Q: What does r²SCAN ΔSCF on r²SCAN+rVV10 geometries give for a surface Co atom (bonded to 9 Co, and to Cl of the adsorbate; 0.1 Å above the adsorbate-free surface's top heavy atom; one of 6 alike) beside reacted AlCl3 (split into AlCl (on Co) and 2 × Cl (on Co)) on Co(0001) (clean surface) (at a coverage of 1.19/nm²) (remark: its lab check passed, but had no case like this; its calibration, in a metal, may not carry over; other products may be lower; about the mean of a spin-split line)?
A: The core-level Co 2p3/2 binding energy (from the Fermi level, calibrated to one measured line) is 778.33 eV.

Task: estimate the r²SCAN ΔSCF on r²SCAN+rVV10 geometries result for a surface Co atom (bonded to 7 Si, and to P of the adsorbate; 0.4 Å below the adsorbate-free surface's top heavy atom) beside intact adsorbed PH3 on bare CoSi2(111), ending in a Si-Co-Si trilayer (coverage 0.91 per nm²) (remark: its lab check passed, but had no case like this; its calibration, in a metal, may not carry over).
Answer: core-level Co 2p3/2 binding energy (from the Fermi level, calibrated to one measured line) 778.60 eV